Calculated properties

Compound  Space group  Case  Theory  Remark  Result
Sn3Ge3N8  Pm  -  HSE06@PBE  -  computed width of the largest electronic gap close to E_F 2.059 eV; computed occupied-unoccupied gap 2.059 eV
W2Se3Te  P21/m  sheet, 1 monolayer  LDA  doubtful  valence band maximum below the vacuum level 5.2 eV
AuCu3-type lanthanum tristannide  -  V_Sn×, La-rich limit, 32-atom supercell  MACE-MPA-0 (machine-learned potential)  -  defect formation energy 0.0 eV
SnCuO2  P4mm  sheet, 3-layer  LDA  doubtful  N(E) within ~0.2 eV of E_F 0.356 states/eV per atom
ZnNi2O4  Fd-3m  -  PBEsol+U  -  N(E) within ~0.4 eV of E_F 0.398 states/eV per atom; spin polarization near the Fermi level 99.98 %; maximum site-projected spin moment 1.318 μB
Pb3ZrTi2O9  P4mm  Sb substituting for Pb (site 3 of 3), 1 in 6  vdW-DF-cx  -  computed width of the largest electronic gap close to E_F 1.935 eV; computed occupied-unoccupied gap 0.000 eV
FeCoSi4  C2/m  (100) surface, 12.3 Å film  PBEsol  doubtful  average distance from each atom to its closest neighbor 2.280 Å; distance between the top and bottom atomic planes of the slab 10.42 Å; shortest nearest-neighbor distance 2.256 Å
RuAl2  I4/mmm  (100) surface, 6.2 Å film  PBEsol  -  electron work function 4.4 eV
B2 MgAu (110)  -  16.1-Å-thick slab  PBEsol  -  electron work function 4.2 eV
Li2TaNbO6  R3  V_Ta×, 40-site supercell  PBE  -  net μ_spin per cell 4.999 μB; maximum site-projected spin moment 0.821 μB
In5AlP6  Pm  Cd_In (site 2 of 5), sublattice concentration 1/10  r²SCAN  doubtful: it includes the strain energy of another functional's geometry  substitution energy 1.2 eV
TiMoTe4  P-6m2  Sc_Mo, sublattice concentration 1/4  PET-OMat-S (machine-learned potential)  doubtful: it includes the strain energy of another functional's geometry  substitution energy -0.9 eV